DFT results

Compound & Case & Theory & Remark & Core-level Mo 3d5/2 binding energy (from the Fermi level, calibrated to one measured line) [eV] & Core-level Mo 3d5/2 binding-energy shift (relative to the substrate's own line) [eV] \\
\hline
p(2×1)-O/Mo(110) (0.5 ML, threefold hollow) & surface Mo atom (bonded to O and 10 Mo, and to O of the adsorbate; 1.1 Å below the adsorbate-free surface's top heavy atom) beside intact adsorbed SiMe3(OMe), surface coverage 0.89 nm⁻² & RPBE ΔSCF on r2SCAN+rVV10 geometries & its lab check passed, but had no case like this; at best metastable, as a reacted form is lower & 228.14 & 0.24 \\